Simulation summary

HSE06 gives interstitial Ir in alpha-quartz SiO2 (P3221) (charge +2, spin 1/2, about C1 symmetry, nucleus: Ir with 5 O at 2.01 to 2.47 Å, part of the defect and with the most spin) (remark: transition-metal guests' couplings missed their lab check; much of the isotropic part may be the PAW potential's error; the PAW potential made test molecules' isotropic parts too large; the orbital term is left out, and may be large; the isotropic part lacks core polarization; in a test radical the isotropic part was over 25% off the all-electron value) a principal ¹⁹³Ir hyperfine value (smallest in size) of 172 MHz, a principal ¹⁹³Ir hyperfine value (middle in size) of 179 MHz and a principal ¹⁹³Ir hyperfine value (largest in size) of 225 MHz.
transition-state theory on HSE06-D3(BJ)//r²SCAN+rVV10 predicts that the reaction O-H* + ZrCl4 → O-ZrCl3* + HCl (first ligand exchange) on hydroxylated monoclinic HfO2(-111), with 2.3 terminal OH and 2.3 bridging OH per nm² (1.31 nm² cell) (remark: r2SCAN+rVV10 missed its lab check on barriers; a lower path may exist; other bonds change too; the products lie above the transition state) has a log10 of the rate constant of crossing the barrier in s⁻¹ (from the adsorbed state, 100 °C) of -1.3, a log10 of the rate constant of crossing the barrier in s⁻¹ (from the adsorbed state, 200 °C) of 1.7, a log10 of the rate constant of crossing the barrier in s⁻¹ (from the adsorbed state, 300 °C) of 3.6 and a log10 of the rate constant of crossing the barrier in s⁻¹ (from the adsorbed state, 400 °C) of 5.0.
PBEsol predicts that Al/V co-substituted Pca2₁ ZrO2 (Al on 3.12% of cation sites, V on 3.12% of cation sites) (zero stress, single Zr30AlVO64 SQS cell, homogeneous polarization switching with polar and spacer layers interchanged) (remark: not checked against measurements) has a switching barrier of 21.2 meV per formula unit, an energy of the reversed state relative to the start, with the dopants left in place of -2.4 meV per formula unit and a spontaneous polarization (half the charge switched along c) of 46.9 μC/cm².
rev-vdW-DF2 gives atomic Cl adsorbed on Si-terminated C54-TiSi2(111) precovered with 3.9 (Cp) per nm² (slab cell with a surface area of 1.82 nm²) (remark: the surface itself rearranges; the layer has a lower arrangement that the search missed) a shortest bond from adsorbate Cl to surface Si of 2.39 Å and a shortest bond from adsorbate Cl to surface Ti of 2.46 Å.